Calculated properties

clean α-Al2O3(0001) slab, Cl atom (bonded to Zr) of intact adsorbed ZrCl4, surface coverage 0.73 nm⁻² by r2SCAN ΔSCF on r2SCAN+rVV10 geometries (remark: not checked against measurements) -> Cl 2p3/2 binding energy shift relative to Cl bonded to Zr in gas-phase ZrCl4 -2.70 eV, Cl 2p3/2 binding-energy shift excluding final-state relaxation, relative to Cl bound to Zr in gaseous ZrCl4 -1.63 eV, Cl 2p3/2 final-state shift (screening part only) vs. Zr-bonded Cl in ZrCl4(g) -1.07 eV
hydroxylated monoclinic HfO2(-111), with 2.3 terminal OH and 2.3 bridging OH per nm², Cl atom (in Cl3Si; bonded to Si) of the adsorbed product of the step O-H* + SiCl4 → O-SiCl3* + HCl, coverage 0.76 per nm² by HSE06 ΔSCF on r2SCAN+rVV10 geometries (remark: not checked against measurements; the product may have lower forms) -> Cl 2p3/2 binding energy shift relative to Cl bonded to Si in gas-phase SiCl4 -3.27 eV
0.5 ML O(3-fold hollow)/Mo(110)-(2×1), Cl atom (in CH3AlCl; bonded to Al, and to Mo of the surface) of reacted AlMe2Cl (split into CH3AlCl (on Mo and O) and CH3 (on Mo)), surface coverage 0.89 nm⁻² by r2SCAN ΔSCF on r2SCAN+rVV10 geometries (remark: not checked against measurements; other products may be lower) -> core-level Cl 2p3/2 binding-energy shift (relative to Cl bonded to Al in gaseous AlMe2Cl, after adding the adsorbate-free surface's work function) -0.93 eV, initial-state part of the Cl 2p3/2 shift (relative to Cl bonded to Al in gaseous AlMe2Cl, after adding the adsorbate-free surface's work function) 1.68 eV, final-state (screening) part of the Cl 2p3/2 shift (relative to Cl bonded to Al in gaseous AlMe2Cl, after adding the adsorbate-free surface's work function) -2.61 eV
hydroxylated α-quartz SiO2(0001) (9.7 geminal OH/nm²), Cl atom (bonded to B; one of 3 alike) of intact adsorbed BCl3, surface coverage 0.70 nm⁻² by r2SCAN ΔSCF on r2SCAN+rVV10 geometries (remark: not checked against measurements) -> Cl 2p3/2 binding energy shift relative to Cl bonded to B in gas-phase BCl3 -2.01 eV, Cl 2p3/2 binding-energy shift excluding final-state relaxation, relative to Cl bound to B in gaseous BCl3 -1.10 eV, Cl 2p3/2 final-state shift (screening part only) vs. B-bonded Cl in BCl3(g) -0.91 eV
clean Si(100)-p(2×2) surface with asymmetric dimers, Cl atom (bonded to Si of the surface; 1.6 Å above the adsorbate-free surface's top heavy atom) of reacted InCl3 (split into In (on Si) and 3 × Cl (on Si)), surface coverage 0.85 nm⁻² by HSE06 ΔSCF on r2SCAN+rVV10 geometries (remark: not checked against measurements; other products may be lower) -> Cl 2p3/2 binding energy shift relative to Cl bonded to In in gas-phase InCl3 -2.26 eV
clean Ru(0001), Cl atom (bonded to Si, and to Ru of the surface) of intact adsorbed SiMe3Cl, surface coverage 0.99 nm⁻² by RPBE ΔSCF on r2SCAN+rVV10 geometries (remark: not checked against measurements; at best metastable, as a reacted form is lower) -> core-level Cl 2p3/2 binding-energy shift (relative to Cl bonded to Si in gaseous SiMe3Cl, after adding the adsorbate-free surface's work function) -0.66 eV
bare (010) surface of NiSi (space group Pnma, b < a and b < c), Cl atom (bonded to Si of the surface) of reacted MoOCl4 (split into Cl3MoO (on Ni and Si) and Cl (on Si)), surface coverage 0.89 nm⁻² by r2SCAN ΔSCF on r2SCAN+rVV10 geometries (remark: not checked against measurements; the thin slab distorts; the surface is metastable, as it has a lower form; other products may be lower) -> Cl 2p3/2 CLS vs. Mo-bonded Cl in gas-phase MoOCl4 (WF of the adsorbate-free surface added) -2.69 eV, initial-state contribution to the Cl 2p3/2 core-level shift relative to Cl bonded to Mo in gas-phase MoOCl4, with the work function of the adsorbate-free surface added -0.80 eV, Cl 2p3/2 final-state shift (screening part only) vs. Mo-bonded Cl in MoOCl4(g), after adding the adsorbate-free surface work function -1.89 eV
clean Cu(111), Cl atom (in Cl3MoO; bonded to Mo, and to 2 Cu of the surface) of the adsorbed product of the step MoOCl4 → MoOCl3* + Cl*, surface coverage 1.14 nm⁻² by RPBE ΔSCF on r2SCAN+rVV10 geometries (remark: not checked against measurements; may be in another magnetic state; the product may have lower forms) -> Cl 2p3/2 CLS vs. Mo-bonded Cl in gas-phase MoOCl4 (WF of the adsorbate-free surface added) -2.60 eV